DFT results

rev-vdW-DF2 gives iodine transfer from adsorbed SiI2 to the Si-terminated HfSi(210) surface (b < c < a setting) to form adsorbed SiI an I–Si distance in the transition state, breaking bond of 3.33 angstrom, a rigid-slab imaginary frequency at the first-order saddle point, given as a positive number of 97 cm^-1, a q_Bader(ads) at the TS of -0.78 e and a ZPE correction to the forward barrier of -0.01 eV.